Within G0W0 with the Bethe-Salpeter equation (from r2SCAN), orthorhombic Tm$_{2}$TiO$_{5}$ [Pnma] (remark: estimated for the indirect exciton, with the direct one at 4.95 eV; 4f levels left out) is found to have a theoretical optical gap E$_{opt}$ from G_0W_0 plus the Bethe-Salpeter equation of 4.82 eV.

Within G0W0 with the Bethe-Salpeter equation (from r2SCAN), SbPO2F6 [P-1] is found to have a theoretical optical gap E$_{opt}$ from G_0W_0 plus the Bethe-Salpeter equation of 6.93 eV, a lowest direct exciton energy (G0W0+BSE) of 6.97 eV and a theoretical exciton binding energy E$_{b}$ accounted for in the optical band gap of 2.45 eV.

Within G0W0 with the Bethe-Salpeter equation (from r2SCAN), cubic Mg$_{3}$NF$_{3}$ [Pm$\bar{3}$m] is found to have a theoretical optical gap E$_{opt}$ from G_0W_0 plus the Bethe-Salpeter equation of 6.44 eV, a lowest direct exciton energy (G0W0+BSE) of 6.44 eV and a theoretical exciton binding energy E$_{b}$ accounted for in the optical band gap of 0.67 eV.

Within G0W0 with the Bethe-Salpeter equation (from r2SCAN), trigonal BaZnO$_{2}$ (barium zincate) [P3$_{1}$21] is found to have a theoretical optical gap E$_{opt}$ from G_0W_0 plus the Bethe-Salpeter equation of 4.07 eV, a lowest direct exciton energy (G0W0+BSE) of 4.08 eV and a theoretical exciton binding energy E$_{b}$ accounted for in the optical band gap of 0.32 eV.